Calculated properties

With r2SCAN, we obtain for a neutral Te-site vacancy (V(Te)) (next to 3 In) in a sheet of InSbSeTe2 (35-atom cell) (remark: doubtful) an ionization potential of 4.67 eV.
Calculations on CuYS2(11-20) (P3m1) (5.8 Å film) with PBEsol yield an ionization potential of 4.50 eV.
With r2SCAN, we obtain for LaK2O6At(110) (Fm-3m) (9.2 Å film) an ionization potential of 5.76 eV.
Calculations on Zn2CdO3(010) (Cc) (15.1 Å film) with r2SCAN yield an ionization potential of 5.69 eV.
With PBEsol, we obtain for O'3-NiNaO2(100) (C2/m) (5.0 Å film) an ionization potential of 6.47 eV.
With r2SCAN, we obtain for TlMgCsCl6(11-20) (P312) (9.9 Å film) an ionization potential of 7.28 eV.
With HSE06, we obtain for beta-NaN3(10-10) (5.3 Å film) an ionization potential of 4.93 eV.
Calculations on SnPb3Se4(100) (I4/mmm) (15.2 Å film) with LDA yield an ionization potential of 4.44 eV.
With r2SCAN, we obtain for the (001) surface of CsLiCl2 (P4/nmm) (9.4 Å film) an ionization potential of 6.32 eV.
With TASK, we obtain for ordered Ga0.2Al0.8P0.8As0.2(010) (Cm) (3.9 Å film) an ionization potential of 6.21 eV.
Calculations on PtSrBaO3(100) (C2/m) (6.5 Å film) with AM05 yield an ionization potential of 1.64 eV.
Calculations on the (110) surface of CdO (I4/m) (12.8 Å film) with PBEsol yield an ionization potential of 5.69 eV.
With rVV10, we obtain for an isolated sheet of HfSSe (Cm) (1 layer) an ionization potential of 5.93 eV.
Calculations on a sheet of FeC6Sn2N6 (P-3) (2 layers) with rVV10 yield an ionization potential of 5.13 eV.
Calculations on a sheet of 2H-MoSSe (P63mc) (3 layers) with LDA (remark: doubtful) yield an ionization potential of 6.07 eV.
Calculations on the (11-20) surface of SnZrBr6 (R-3) (17.1 Å film) with HSE06 yield an ionization potential of 7.21 eV.
Calculations on the (11-20) surface of Li4SrBi2 (R-3m) (9.5 Å film) with r2SCAN yield an ionization potential of 3.87 eV.
Calculations on the (110) surface of In2SnS (I-42d) (8.8 Å film) with PBEsol yield an ionization potential of 4.63 eV.
With HSEsol, we obtain for a Te dopant on a S site (Te(S)) (site 1 of 3) in a sheet of ordered PtS1.5Se0.5 (8.33% Te) (remark: doubtful) an ionization potential of 6.41 eV.
Calculations on an isolated sheet of ordered WS1.5Te0.5 (P2/m) (3 layers) with TASK (remark: doubtful) yield an ionization potential of 4.27 eV.
Calculations on a sheet of WMoSSe3 (P21/m) (4 layers) with optB86b-vdW yield an ionization potential of 5.01 eV.
Calculations on In2ScN3(010) (Immm) (4.6 Å film) with r2SCAN yield an ionization potential of 4.26 eV.
Calculations on ordered Hf0.5Zr0.5SnS4(100) (I-4m2) (8.3 Å film) with r2SCAN yield an ionization potential of 6.28 eV.
With HSE06, we obtain for Sn3Sr2O8(110) (C2/m) (11.1 Å film) an ionization potential of 6.46 eV.